formula & space group & system & method & remark & result \\
\hline
ZrSnS$_2$Se$_2$ & - & sheet, -0.5% biaxial strain in its plane & PET-MAD-S 1.6 (machine-learned potential) & - & E(ε) − E(0) 0.535 meV atom⁻¹; mean normal membrane stress (tension positive) -0.421 N/m \\
Ge$_3$Si$_3$N$_8$ & #44 & -2.25% biaxial strain in the (001) plane, other dimensions held & GGA-PBEsol & doubtful & E(ε) − E(0) 21.02 meV atom⁻¹ \\
Cs2Rb2Cl3Br & P4mm & +0.8% biaxial strain in the (100) plane & GGA-PBE & - & E(ε) − E(0) 0.350 meV atom⁻¹; average in-plane stress (tensile positive) 0.191 GPa \\
In$_4$As$_3$P & #215 & +2.4% biaxial strain in the (001) plane & PET-OMat-S (machine-learned potential) & - & E(ε) − E(0) 7.313 meV atom⁻¹; average in-plane stress (tensile positive) 1.664 GPa \\
LiCdPO$_4$ & #62 & -0.75% uniaxial strain along [100] & GGA-PBEsol & - & E(ε) − E(0) 0.216 meV atom⁻¹; σ$_{uniaxial}$ (tensile > 0) -0.592 GPa \\
TiSn$_3$S$_8$ & #166 & +2.25% biaxial strain in the (0001) plane & SevenNet-l3i5 (machine-learned potential) & - & E(ε) − E(0) 5.509 meV atom⁻¹; average in-plane stress (tensile positive) 1.583 GPa \\
Ti$_2$Pt$_2$GeSi & #160 & +1.6% biaxial strain in the (0001) plane & MACE-MPA-0 (machine-learned potential) & - & E(ε) − E(0) 7.217 meV atom⁻¹; average in-plane stress (tensile positive) 4.074 GPa \\
TaNb & #129 & -1% biaxial strain in the (001) plane & PET-OMAD-S (machine-learned potential) & - & E(ε) − E(0) 1.451 meV atom⁻¹; average in-plane stress (tensile positive) -1.381 GPa \\
GaTe & - & sheet, +3% uniaxial strain in its plane, at right angles to a shortest lattice vector & SevenNet-l3i5 (machine-learned potential) & - & E(ε) − E(0) 4.169 meV atom⁻¹; uniaxial stress (tension positive) 1.214 N/m \\
TiRuO$_3$ & #161 & -1% biaxial strain in the (0001) plane & MACE-MPA-0 (machine-learned potential) & - & E(ε) − E(0) 1.162 meV atom⁻¹; average in-plane stress (tensile positive) -1.748 GPa \\
Fe$_4$GeSi$_3$ & #146 & +2% biaxial strain in the (0001) plane & PET-OMat-S (machine-learned potential) & - & E(ε) − E(0) 11.05 meV atom⁻¹; average in-plane stress (tensile positive) 7.494 GPa \\
InGaPSb & #156 & +1.2% biaxial strain in the (0001) plane & PET-OMat-S (machine-learned potential) & - & E(ε) − E(0) 2.846 meV atom⁻¹; average in-plane stress (tensile positive) 1.323 GPa \\